Within PBEsol, tetragonal IrBaSi (space group P4/nmm) (elements: metals) is found to have a lowest energy change on exchanging the positions of two dissimilar atoms of 3.93 eV.

Within r²SCAN, hexagonal TlLiF4 (space group P63mc) is found to have a total magnetic moment per atom of 0.0 Bohr magnetons per atom.

Within rev-vdW-DF2, alpha-SnS is found to have a calculated energy gap of 0.8 eV. In experiments on it, the band gap is 1.08 eV (orthorhombic).

orthorhombic FeMgGe2 (space group Pbam) was studied in r²SCAN, where its maximum atomic magnetic moment μ_max equals 2.45 Bohr magnetons, its magnetisation μ0M equals 0.00 T, its abs((N_↑ − N_↓)/(N_↑ + N_↓)) at EF equals 0.00 % and its magnetic energy difference ΔE = E_other − EFM (lowest-energy other order) equals -52 meV per magnetic atom.

Within r²SCAN+rVV10, the (02-21) rhombohedral In4Mg3 surface (space group R-3) is found to have a surface energy of 0.6 J/m^2.

rhombohedral Al8InNa6Rb17F48 (space group R3m) was studied in r²SCAN, where its total magnetic moment per atom equals 0.0 Bohr magnetons per atom.

Within r²SCAN, the (010) orthorhombic GaNbGe surface (space group Fdd2) is found to have a surface energy of 1.8 J/m^2.

rhombohedral Mg2BiSb3I4 (space group R3m) was studied in HSE06+D3, where its total magnetic moment per atom equals 0.0 Bohr magnetons per atom.

Within r²SCAN+rVV10, tetragonal LaPb2Cl2F5 (space group I4/mmm) is found to have a mean atomic volume of 17 Å³/atom.

tetragonal Pd2AgBa4O6Br2 (space group I4/mmm) was studied in r²SCAN+rVV10, where its total magnetic moment per atom equals 0.0 Bohr magnetons per atom.

Within r²SCAN+rVV10, monoclinic Hg3O2Cl2 (space group P21/c) is found to have a total magnetic moment per atom of 0.0 Bohr magnetons per atom.

monoclinic GaBe2Hg2CuTe6 (space group C2) was studied in HSE06 with spin-orbit coupling, where its calculated energy gap equals 1.2 eV.

Within HSE06, Sr5MoO8 (space group Pnnm) is found to have a calculated smallest direct gap of 2.91 eV.

Within r²SCAN, rhombohedral Rh3Mn2CoO8 (space group R-3m) is found to have a ρ of 6.56 g cm⁻³, a formation energy with respect to competing phases of 54 meV atom⁻¹ and a cohesive energy of the solid of 4.91 eV atom⁻¹.

monoclinic Ti4Ga2NaKO12 (space group P21/m) was studied in HSE06, where its calculated energy gap equals 4.8 eV.

Within r²SCAN, the (10-14) surface of Sc2NSe (space group R-3m) is found to have a r2SCAN energy change on adsorption of NH3 without dissociation of -0.95 eV.

the (310) tetragonal AuLa5Te4 surface (space group I4/m) was studied in r²SCAN+rVV10, where its work function Φ equals 3.0 eV.

Within r²SCAN, tetragonal Ga3Zr (space group I4/mmm) is found to have a shear modulus μ of 83 GPa and a Young's modulus of 198 GPa.

Within HSEsol, Mg7Cd8Zn16SnTe32 (space group P-42m) is found to have a calculated SOC-corrected band gap of 1.03 eV, a ρ of 5.30 g cm⁻³ and a formation energy with respect to competing phases of 34 meV atom⁻¹.

The (11-20) surface of HfPd3 (space group P63/mmc) was studied in r²SCAN, where its surface energy equals 2.0 J/m^2.

Within r²SCAN, cubic Al3Ga3Na6Te4O24 (space group I-43d) (element: Na) is found to have a binding energy of the most easily removed Na atom of 5.78 eV, a Na extraction potential at the weakest-binding occupied site of 5.78 V, a decrease in cell volume on removing the least strongly bound Na atom of 0.4 Å³, a net magnetic moment of the cell with one Na atom removed relative to the pristine cell of 0.97 Bohr magnetons and a voltage for removal of the first Na atom of 5.78 V.

Within RPBE, the (131) monoclinic Y3SiTe2 surface (space group C2/m) is found to have a RPBE molecular adsorption energy of N2 of -0.24 eV.

the (01-1) triclinic ReCo3Ag4Te16 surface (space group P-1) was studied in r²SCAN+rVV10, where its surface energy equals 0.5 J/m^2.

Within r²SCAN, the (0001) surface of Ti19C16O4 (space group P-3m1) is found to have a work function Φ of 6.0 eV.

Within r²SCAN, orthorhombic GaSbTe (space group Pnma) is found to have a ρ of 5.61 g cm⁻³ and a cohesive energy of the solid of 2.83 eV atom⁻¹.

Within r²SCAN0, Ba26YO26N (space group Fm-3m) is found to have a mean atomic volume of 21 Å³/atom.

tetragonal NbScN (space group P4/nmm) was studied in r²SCAN, where its shear modulus μ equals 56 GPa and its Young's modulus equals 152 GPa.

orthorhombic Al4IrRh5CsTe2 (space group Pmmm) was studied in r²SCAN, where its bulk modulus equals 73 GPa.

Within r²SCAN, neutral Va_O in triclinic Ta4Ir4Sr7KO24 (space group P-1) is found to have a change in total cell magnetization due to one vacancy of 1.11 Bohr magnetons.

Within G0W0 from r²SCAN (with r²SCAN's spin-orbit coupling added), cubic Cs9SbTe3 (space group Pm-3m) is found to have a calculated min. direct gap (G0W0, incl. SOC) of 1.69 eV and a lowest direct bandgap relative to the fundamental bandgap (one-shot GW with spin-orbit interaction) of 0.00 eV.

Within r²SCAN, orthorhombic Al2Ga4Cu6Ta (space group Immm) is found to have a mean atomic volume of 14 Å³/atom.

Within r²SCAN, orthorhombic AlFe4Ta3Sb2 (space group Imm2) is found to have a shear modulus μ of 111 GPa and a Young's modulus of 280 GPa.